DFT results

| formula | space group | system | theory | result | experiment |
|---|---|---|---|---|---|
| iron tetraboride | Pnnm | (101) slab | r²SCAN | surface energy 1.81 J/m² | - |
| Re3Ni4 | I4/mmm | - | r²SCAN | magnetic moment 0.00 μB per atom | - |
| nickel ferrite | P4122 | - | r2SCAN+U with the gap of HSE06, with independent particles | film's extinction coefficient k at 193 nm 1.34; film's refractive index n at 193 nm 2.04 | - |
| HfVSi | P4/nmm | - | r²SCAN | volume 15.8 Å³ per atom | - |
| Sc2IrO6 | P42/mnm | - | HSE | computed least direct gap 1.58 eV | - |
| Li5Mg2Ag5 | C2/m | - | r²SCAN | bulk modulus 47 GPa | - |
| Sc2TiO5 | Pnma | - | r²SCAN | shear modulus 115 GPa; Young's modulus 293 GPa | - |
| Sc4Se3S2 | C2/m | - | GGA-PBEsol | magnetic moment 0.00 μB per atom | - |
| Na6Ge2S7 | C2/c | carriers: holes | HSE06 without spin-orbit coupling, at 300 K | density-of-states mass of the holes in HSE06 without spin-orbit coupling 8.52 mₑ | - |
| Li3Sn4Se8 | C2/m | - | r2SCAN+rVV10 | magnetic moment 0.00 μB per atom | - |
| Ca2CdN2 | I4/mmm | - | HSE | computed band gap 0.87 eV | - |
| TlYS2 | R-3m | - | r2SCAN+rVV10 | computed least direct gap 2.86 eV | - |
| Y3WO7 | C2221 | - | r²SCAN | shear modulus 59 GPa; Young's modulus 156 GPa | - |
| Ti3GeC | Cmcm | - | r²SCAN | formation energy -0.86 eV per atom | - |
| AgZnGaTe3 | Cm | (010) slab | r2SCAN+rVV10 | surface energy 0.38 J/m² | - |
| Li4V2F9 | P-3c1 | - | Boltzmann equation in r2SCAN | share of the lattice thermal conductivity that is tunnelling between modes at 300 K by the Boltzmann equation in r2SCAN 23.19 %; mean width of the phonons, as a share of their frequency, at 300 K by the Boltzmann equation in r2SCAN 4.09 % | - |
| In2Si2O7 | C2/m | - | MPB, on r2SCAN with the gap of HSE06 | shortest wavelength at which a waveguide's dispersion is anomalous 620 nm | - |
| Ho2Ni2Cd3 | Cmmm | - | Meep, on r2SCAN | contrast of the mask's dense lines 93.8 %; mask's difference in best focus between two pitches 17.1 nm | - |
| calcium lanthanum sulfide | I-42d | - | DD-RSH-CAM with spin-orbit coupling | computed band gap 3.25 eV | CaLa2S4 (Th3P4 type, I-43d): band gap = 2.7 eV (powder) |
| Zr3Te2 | I4/mmm | - | r²SCAN | volume 26.6 Å³ per atom | - |
| ZnInAsSe | Pmn21 | temperature: 300, grain: 20 | HSE | lattice thermal conductivity along c at 300 K by the Boltzmann equation in HSE06 9.77 W/(m K) | - |
| Rb2SeS2 | Cmc21 | - | r2SCAN's bands fitted to HSE06's (with spin-orbit coupling) | band gap of the bands used, in HSE06 with spin-orbit coupling 2.06 eV | - |
| CaMg5Sb4 | P-3m1 | - | strained cells' stresses (r2SCAN+rVV10) | longitudinal modulus, as AMSET was given it 77 GPa | - |
| Gd3ZnAlS7 | P63 | (10-11) slab | r²SCAN | surface energy 0.70 J/m² | - |